First-principles data

HSE06 gives Ni4PtZr [F-43m] (at 2.5 gigapascals) a calculated band gap of 0.00 eV.
HSE06 gives CuCd2Ti6 [Fmmm] (under uniaxial strain of +1.5% in the [010] direction) a calculated band gap of 0.00 eV.
r²SCAN0 gives Al3Ga2As5 [R3m] (at the lattice parameters of Ga2Al3P5) a calculated band gap of 2.67 eV.
DD-r²SCANH predicts that Be2Ge2P3Sb [C2] (at the lattice parameters of Be2Ge2P3As) has a calculated band gap of 0.89 eV.